| crystal | theory | remark | thermochemical threshold Eth(0 K) [eV] |
|---|---|---|---|
| the gas-phase ion-pair formation e⁻ + HfCl(OMe)3 → HfCl(OMe)2⁺ + OCH3⁻ + e⁻ | B2GP-PLYP-D3(BJ)//ωB97X-D3(BJ) | not checked against measurements | 10.20 |
| gas-phase DEA reaction SiH(NH2) + e⁻ → Si(NH2)⁻ + H | PBE0-D3(BJ)//ωB97X-D3(BJ) | not checked against measurements; a ground state's spin is unsure | 2.93 |